According to DFT (r2SCAN), Ag6AuSb (space group P4/mmm) has a resistivity times mean free path along worst axis of 13.8 ×10⁻¹⁶ Ω m².